Computed values

r2SCAN+rVV10 predicts that C$_{16}$H$_{14}$CoN$_4$O$_2$S$_2$ [P$\bar{1}$, #2] has an electron effective mass m$_n$* (density of states) of 7.0 m₀, a N$_c$ at room temperature of 4.6e+20 cm^-3, an energy offset of the next same-spin conduction band of 0.12 eV, an effective hole mass of 3.1 m₀, an effective hole mass for density of states calculations of 7.1 m₀ and a N$_v$ at room temperature of 4.8e+20 cm^-3. r2SCAN predicts that Mg$_4$SnBi [C2/m, #12] has a density of states at the Fermi level of 0.37 per eV per atom.